crystal & space group & functional & ΔEf [eV atom⁻¹] & expt. \\
\hline
Sc₂SiSe & Cmcm & r2SCAN+rVV10 & -1.40 & - \\
BaAg2SiS4 & I222 & DFT (r2SCAN) & -1.07 & - \\
FeRb₃O₃ & C2/m & DFT (r2SCAN) & -1.57 & - \\
AlCa₃Na₃As₄ & P6₃mc & r2SCAN+rVV10 & -1.04 & - \\
Rb₂Ge₂S₅ & C2/c & r2SCAN+rVV10 & -0.92 & - \\
V6SnSi & Pm-3 & DFT (r2SCAN) & -0.28 & - \\
MnGe & P213 & DFT (r2SCAN) & -0.07 & - \\
Ni₅Ge & Cmme & DFT (r2SCAN) & -0.12 & - \\
CuAsTe & Pnma & DFT (r2SCAN) & -0.07 & - \\
V₅Sn₃Li₄O₁₆ & P1 & r2SCAN+U+rVV10 & -2.27 & - \\
chalcopyrite BeGeAs₂ & - & DFT (r2SCAN) & -0.24 & - \\
low quartz (silica) & - & r2SCAN+rVV10 & -3.06 & formation enthalpy -910.86 kJ/mol, or -3.1468 eV/atom (low quartz, 298.15 K, fluorine combustion calorimetry) \\
NaCe(SO₄)₂·H₂O & P3₂ & r2SCAN+U & -2.10 & - \\
In₂Zn₃Te₆ & R3 & DFT (r2SCAN) & -0.51 & - \\
CdEu₃O & Pm-3m & DFT (r2SCAN) & -1.37 & - \\
orthorhombic arsenic pentoxide & - & DFT (r2SCAN) & -1.21 & formation enthalpy -221.1 kcal/mol (298 K) \\
HoFe2Al & Pmma & DFT (r2SCAN) & -0.25 & - \\
ZnIn2Te4 & I-4 & HSE06+D3 & -0.43 & - \\
Mg3TeO6 & R-3 & DFT (r2SCAN) & -2.34 & - \\
lithium zinc phosphide (LiZnP) & F-43m & LAK & -0.67 & - \\
Li₅PS & P6₃/mmc & DFT (r2SCAN) & -1.08 & - \\
Ba₂HOI & P3m1 & r2SCAN+rVV10 & -2.00 & - \\
BaMgF4 & Cmcm & r2SCAN+rVV10 & -4.06 & - \\
Ga₃Ti₅Mg & P6₃/mcm & DFT (r2SCAN) & -0.41 & - \\